First-principles data

At the transition-state theory on RPBE//r²SCAN+rVV10 level, the reaction SiH3Cl(g) → SiH3* + Cl* (dissociative adsorption) at two neighbouring atoms of a step's edge (bare Si and bare Si) on otherwise H-saturated Si(001)(2×1) containing SB steps without rebonding (4.73 nm² supercell) (remark: r2SCAN+rVV10 missed its lab check on barriers; a spin crossing wasn't calculated) shows a log10 r (r in s⁻¹ per free site), from the gas phase at 1 Torr and 400 °C of -3.8, a log10 r (r in s⁻¹ per free site), from the gas phase at 1 Torr and 600 °C of -2.5, a log10 r (r in s⁻¹ per free site), from the gas phase at 1 Torr and 800 °C of -1.6 and a log10 r (r in s⁻¹ per free site), from the gas phase at 1 Torr and 1000 °C of -1.0. According to transition-state theory on HSE06-D3(BJ)//r²SCAN+rVV10 with a CCSD(T) cluster correction, the etch step (*O)3Si(CH3) + HF(g) → (*O)3SiF + CH4(g) (HF replacing CH3) on α-cristobalite SiO2(101) slab terminated by 4.9 single Si–OH groups per nm² of surface (cell area 1.63 nm²) (remark: r2SCAN+rVV10 missed its lab check on barriers) has a log₁₀ of the barrier-crossing rate (s⁻¹ per free site) from the gas phase at 25 °C and 1 Torr of -28.4, a log₁₀ of the barrier-crossing rate (s⁻¹ per free site) from the gas phase at 250 °C and 1 Torr of -15.2, a log₁₀ of the barrier-crossing rate (s⁻¹ per free site) from the gas phase at 600 °C and 1 Torr of -8.1, a log10 of the rate constant in s⁻¹ for passage from the adsorbed state through the TS at 25 °C of -27.0, a log10 of the rate constant in s⁻¹ for passage from the adsorbed state through the TS at 250 °C of -10.0 and a log10 of the rate constant in s⁻¹ for passage from the adsorbed state through the TS at 600 °C of -1.0. At the transition-state theory on RPBE//r²SCAN+rVV10 level, the etch step (*Ge)2SiF2 + HF(g) → (*Ge)SiF3 + *GeH (HF breaking the Si-Ge back bond; once the site has reacted with 1 F2) on Si0.5Ge0.5(100) (2×1) reconstruction with one F on each atom of the dimers (site with one Si atom initially bonded to two F (1.58, 1.59 Å) and two Ge (2.37, 2.37 Å), 1.22 nm² surface cell) (remark: r2SCAN+rVV10 missed its lab check on barriers; one random arrangement of the alloy) shows a log10 r (r in s⁻¹ per free site) from the gas phase at 1 Torr, 25 °C of -18.7, a log10 r (r in s⁻¹ per free site) from the gas phase at 1 Torr, 250 °C of -9.7 and a log10 r (r in s⁻¹ per free site) from the gas phase at 1 Torr, 600 °C of -4.7. According to transition-state theory on r²SCAN+rVV10, the etch step (*N)2GeF2 + H2O(g) → (*N)GeF2(OH) + *NH (H2O breaking the Ge-N back bond; once the site has reacted with 1 HF; Ge in place of the reacting Si atom; the site also has a dative bond to *NH2) on β-Si3N4(0001) with 6.0 NH2 and 6.0 NH per nm² (1.50 nm² cell) (remark: this method missed its lab check on barriers; a higher saddle may lie on the way) has a log₁₀ of the barrier-crossing rate (s⁻¹ per free site) from the gas phase at 25 °C and 1 Torr of -6.6, a log₁₀ of the barrier-crossing rate (s⁻¹ per free site) from the gas phase at 250 °C and 1 Torr of -3.2, a log₁₀ of the barrier-crossing rate (s⁻¹ per free site) from the gas phase at 600 °C and 1 Torr of -1.2, a log10 of the rate constant in s⁻¹ for passage from the adsorbed state through the TS at 25 °C of -6.0, a log10 of the rate constant in s⁻¹ for passage from the adsorbed state through the TS at 250 °C of 1.9 and a log10 of the rate constant in s⁻¹ for passage from the adsorbed state through the TS at 600 °C of 6.0.